{"formula": "Al4PAs2Sb", "sg": "R3m", "case": "(11-20) surface, 10.2 Å film", "xc": "DFT-PBE", "surface energy [J/m2]": 0.61}
{"formula": "KI (potassium iodide)", "sg": "Pm-3m", "case": "(110) surface, slab thickness = 6.1 Å", "experimental value": "KI (Fm-3m): surface energy = 0.139 J/m² ((001) face, extrapolated to 0 K, cleavage or contact angle)", "xc": "DFT-PBE", "surface energy [J/m2]": 0.11}
{"formula": "RuCuAl2", "sg": "Cmme", "case": "(110) surface, 8.7 Å film", "xc": "PET-OMAD-S (machine-learned potential)", "surface energy [J/m2]": 1.81}
{"formula": "(10-10) PbSn2SSe2 surface", "sg": "P-3m1", "case": "slab thickness = 3.6 Å", "xc": "DFT-PBEsol", "surface energy [J/m2]": 0.51}
{"formula": "(100) rutile vanadium(IV) oxide surface", "case": "slab thickness = 11.4 Å", "xc": "DFT-PBE", "remark": "doubtful: it includes the strain energy of another functional's geometry", "surface energy [J/m2]": 0.58}
{"formula": "(110) L10 NiFe surface", "sg": "P4/mmm", "case": "slab thickness = 8.7 Å", "xc": "MACE-MPA-0 (machine-learned potential)", "surface energy [J/m2]": 2.58}
{"formula": "(001) ordered ReSi0.5Ge0.5 surface", "sg": "P2_1", "case": "slab thickness = 9.7 Å", "xc": "SevenNet-0 (machine-learned potential)", "surface energy [J/m2]": 1.52}
{"formula": "(100) Ni3Fe surface", "sg": "Pmmn", "case": "slab thickness = 4.0 Å", "xc": "EAM (force field)", "surface energy [J/m2]": 1.57}